4H-silicon carbide, F$_{i}$–Sc$_{Si}$ center, 4H polytype, charge +1, spin 1/2, on the quasi-cubic site of Si, about Cs symmetry, nucleus: Si with 4 C at 1.87 to 1.89 Å, 1.87 Å from the atom with the most spin, mean of 2 alike by DD-PBE0 on HSE06 geometries (remark: the isotropic part lacks core polarization) → isotropic hyperfine constant a(²⁹Si) 23.1 MHz, anisotropic ²⁹Si hyperfine constant b (A∥ = a + 2b) -0.47 MHz